With LAK on r2SCAN geometries, we obtain for a Ga atom (neighbours O at 1.81, 1.84 and 1.96 Å; nearest metal Ga at 2.98 Å; 1.98 Å from the defect) with the most spin in its sphere at an O vacancy (charge +1; the missing O was bonded to 1 In, 2 Ga and 1 Zn; nearest metals Ga at 2.0 Å, In at 2.4 Å, Ga at 2.5 Å, Ga at 2.8 Å and Zn at 2.9 Å) in amorphous InGaZnO4 (remark: a learned potential made the glass; it may ionize in a larger cell; this form is never the stable one in HSE06) a s-channel spin population in the atom's projector augmented-wave sphere of 0.122 electrons, a p spin population ρ_p inside the atom's PAW sphere of 0.100 electrons and a d component of the site-projected spin magnetisation (PAW sphere) of 0.002 electrons.